Calculated properties

crystal	symmetry	system	measured	method	remark	result
NiCu2Zn	P4/mmm	-	-	PBEsol	-	ρ$_{ph}$(300 K) in the ab plane 3.093 μΩ·cm; phonon contribution to the c-axis resistivity at 300 K 7.149 μΩ·cm; electron-phonon mass enhancement parameter λ 0.109; electronic MFP λ$_{e}$ (T = 300 K) 30.54 nm
LaCuGa$_{2}$Al$_{4}$	P4/mmm	-	-	r2SCAN	-	ρ$_{ph}$(300 K) in the ab plane 19.54 μΩ·cm; phonon contribution to the c-axis resistivity at 300 K 27.84 μΩ·cm; electron-phonon mass enhancement parameter λ 0.285; electronic MFP λ$_{e}$ (T = 300 K) 12.05 nm
In$_{2}$Al$_{2}$NAs$_{3}$	Cm	-	-	PET-OMat-S+D3(BJ) (machine-learned potential)	-	formation energy from the elements -0.21 eV per atom
BaCaZnBi$_{2}$	Cmc2$_{1}$	+1.5% (001) biaxial strain, out-of-plane dimension fixed	-	r2SCAN	-	lowest zone-center optical phonon frequency (negative if imaginary) 41.68 cm^-1
SnGeSeTe	P2$_{1}$/m	uniaxially strained by -1% along [010]	-	rVV10	-	calculated band-gap energy 0.46 eV
indium(III) sulfide	I4$_{1}$md	-	-	PET-OMat-S (machine-learned potential)	-	directionally averaged lattice thermal conductivity κ$_{L}$ at 300 K 1.593 W m⁻¹ K⁻¹; κ$_{lat}$ ⊥ c at 300 K 1.582 W m⁻¹ K⁻¹; c-axis lattice thermal conductivity at 300 K 1.615 W m⁻¹ K⁻¹; orientation-averaged phonon thermal conductivity at 300 K for isotopically pure material 1.595 W m⁻¹ K⁻¹
Ga$_{4}$N$_{3}$P	Pm	with the lattice vectors of Al$_{4}$N$_{3}$P	-	HSE06	-	calculated band-gap energy 0.67 eV
Ag$_{3}$Cu	I4/mmm	with the lattice vectors of Pd$_{3}$Cu	-	r2SCAN+rVV10	-	D(E) averaged from about 0.2 eV below to about 0.2 eV above E$_{F}$ 0.245 states/eV per atom; average band velocity magnitude at E$_{F}$ 13.66 10⁵ m/s
Ba$_{2}$CN$_{2}$O	R$\bar{3}$m	-	-	HSE06	-	calculated band-gap energy 4.17 eV
Sc$_{3}$Co	P6$_{3}$/mmc	-	-	HSE06	doubtful: it relaxed to a cell whose proportions differ from the given one's by over 8%	formation energy from the elements 0.17 eV per atom
LiCa$_{2}$SbO	P4/mmm	-	-	r2SCAN	-	formation energy from the elements -1.92 eV per atom
cadmium selenide	R3m	-	CdSe (P63mc): band gap = 1.7 eV (300 K)	r2SCAN+D3(BJ)	-	calculated lowest direct bandgap 1.090 eV
CaYCuGa	F-43m	-	-	PBEsol	-	elastic Debye temperature θ$_{D}$ 296.8 K
monoclinic ordered Rb0.5K1.5ZnAsH	Pm	ε = -3.6% along [001], all other strain components zero	-	r2SCAN	-	strain energy E$_{s}$ 3.020 meV/atom; applied uniaxial stress (σ > 0 for tension) -1.026 GPa
CsCd$_{2}$BO$_{3}$Cl$_{2}$	R32	-	-	r2SCAN	-	calculated band-gap energy 3.08 eV
WZ aluminum arsenide	-	uniaxially strained by -3.6% along [0001]	unstrained AlAs (F-43m): smallest direct gap = 3.1 eV (0 K, at zone centre)	DD-PBE0	-	calculated lowest direct bandgap 1.869 eV